* MgScCu<sub>2</sub> in Fm-3m, biaxially strained by -1% in the (111) plane: WC N(E) within ~0.2 eV of E<sub>F</sub> 0.688 states/eV per atom, mean Fermi speed 4.883 10⁵ m/s
* Au<sub>3</sub>Mn<sub>2</sub> in I4/mmm: rev-vdW-DF2 (remark: not the ground state) N(E) within ~0.2 eV of E<sub>F</sub> 0.476 states/eV per atom, near-E<sub>F</sub> spin polarization -32.25 %, highest spin magnetic moment among all atomic sites 3.751 Bohr magnetons
* Ga2AsSb in P4/nmm: rMS-RPBEl (remark: doubtful) N(E) within ~0.2 eV of E<sub>F</sub> 0.320 states/eV per atom
* BaCu<sub>2</sub>Ni in R3m, at the lattice parameters of BaIr<sub>2</sub>Ni: HSEsol N(E) within ~0.2 eV of E<sub>F</sub> 0.407 states/eV per atom, mean Fermi speed 6.288 10⁵ m/s